First-principles data

diamond cubic silicon, neutral vacancy (V<sub>Si</sub>), 32-atom cell, from the pure elements; SCAN (remark: doubtful: it includes the strain energy of another functional's geometry); formation energy E<sub>f</sub>: 4.26 eV; vs expt.: Si (Fd-3m): vacancy formation energy 3.6 eV (error 0.2 eV)
CuAu-ordered Ga2PAs [P-4m2], neutral As vacancy, 32-atom cell, from the pure elements; PET-OMat-S (machine-learned potential); formation energy E<sub>f</sub>: 2.92 eV